Simulation summary

Calculations on InSbSSe2 [P3m1, no. 156] with GW (G₀W₀@r²SCAN) yield a computed bandgap of 0.84 eV. Calculations on In4AlSb3P2 [Cm] with PET-OMAD-S (machine-learned potential) yield a V/N of 29.4 Å3/atom. Calculations on LiHg2TlTe2Se2 [C2, no. 5] with DFT-r2SCAN (remark: without LO-TO splitting) yield a highest optical phonon frequency at Γ of 353 1/cm. With WC, we obtain for Ta3Sn [Pm-3n, no. 223] a density of states N(E) averaged over approximately EF ± 0.2 eV of 1.224 states/eV per atom.